{"formula": "Si₄O₅N₂ layer on Si(001)", "case": "Si dangling bond (backed by three Si, a centre of the Pb family) with added NH2 near the interface, 0.9 Å into the Si from interface 1", "xc": "DFT (r2SCAN)", "remark": "one site in one model; the site was built around H, so may be tight; a lower structure may be missing; not checked against measurements", "reaction energy for passivation exchanging atoms with gas-phase N₂ and H₂, Fermi level at mid-gap of Si, exothermic negative [eV]": -0.96, "passivation reaction energy ΔEr (products minus reactants, NH₃ source, 1/2 H₂ by-product, EF at mid-gap of Si) [eV]": 0.03}
{"formula": "α-cristobalite SiO2(101) with 4.9 single silanols per nm²", "case": "reaction O-SiH2(NHtBu)* + H2O2 → O-SiH(NHtBu)(OH)* + H2O (oxidant's insertion; following O-H* + SiH2(NHtBu)2 → O-SiH2(NHtBu)* + tBuNH2; the grafted Si is bonded to one O of the surface), 1.63 nm² cell", "xc": "HSE06-D3(BJ)//r2SCAN+rVV10", "remark": "not checked against measurements", "binding energy of the reactant to the surface (negative if bound) [eV]": -0.74, "net energy change from isolated reactants to isolated products [eV]": -4.72, "energy of the separated products relative to the separated reactants for the best site identified [eV]": -4.91, "energy change on going from infinitely separated reactants to surface-bound products, before any desorb [eV]": -5.46, "E_des of the gas-phase product [eV]": 0.74}